When RbTmS2(0001) [R-3m] contacted by Mo3Te4(01-12) [R-3] is calculated with r²SCAN+rVV10 with HSE06 band edges (remark: this method failed a lab check: a barrier's change between two metals on one substrate; 4f levels left out), the electron Schottky barrier is 2.90 eV and the hole Schottky barrier is 0.280 eV.
We ran a dielectric-dependent hybrid with spin–orbit coupling on the interface of β-(In0.125Ga0.875)2O3 with β-Al0.5In0.5GaO3 on β-(In0.125Ga0.875)2O3(−201) (remark: this method failed a lab check: barrier for holes) and found that its valence band offset Ev(β-(In0.125Ga0.875)2O3) − Ev(β-Al0.5In0.5GaO3) is -0.233 eV.
When F-43m GaSb(110) on Immm Rb2PtS2(001) is calculated with r²SCAN+rVV10, the work of separation W_sep is 0.291 J/m², the shortest film–substrate distance is 3.62 Å and the interfacial dipole shift is 2.13 eV.
When Tc(10-11) [P6_3/mmc]/InF3(10-14) [R-3c] is calculated with r²SCAN+rVV10 (remark: this method failed a lab check: work of separation), the work of separation W_sep is 1.72 J/m².